Computed values

compound, symmetry, theory, remark, ΔE_mix vs. P6̄m2 LiAuC₂ and P6̄m2 NaAuC₂ [meV/atom]
sodium lithium gold carbide (Na₂LiAu₃C₆), No. 155, HSE06, doubtful: it includes the strain energy of another functional's geometry, 3.749
sodium lithium gold carbide (NaLi₂Au₃C₆), No. 155, HSE06, doubtful: it includes the strain energy of another functional's geometry, 3.240